DFT results

[r2SCAN] NaBi7Cu7RuO8Se8 (space group Pm): volume = 17.8 Å³/atom